DFT results

[DD-r2SCANH with spin-orbit coupling] CaPbSe2 (R-3m, #166): computed band gap = 1.81 eV
[r2SCAN] Ni10Ge2AsO16 (R-3m, #166): largest atomic moment = 1.59 μB, magnetisation = 0.31 T, size of the spin polarisation at Fermi level = 24 %, lead of parallel spins over the best other order = -47 meV per magnetic atom